Computed values

[DFT-r2SCAN] Ca3SiAs4 (Pnma): electron mass (along a) = 1.1 m_e, electron mass (along b) = 1.5 m_e, electron mass (along c) = 2.8 m_e
[r²SCAN+rVV10] Re3RbBr10 (C2/m): electron mass (at 4° from the normal to the bc plane) = 7.2 m_e, electron mass (along b) = 14 m_e
[r²SCAN+rVV10] C2H6NaO3PSe (P2_1/c): electron mass (at 7° from the normal to the bc plane) = 1.9 m_e, electron mass (along b) = 2.3 m_e, electron mass (at 7° from c) = 3.1 m_e
[DFT-r2SCAN] IrAsP (P2_1/c): electron mass (normal to the bc plane) = 0.83 m_e, electron mass (along c) = 1.4 m_e, electron mass (along b) = 1.4 m_e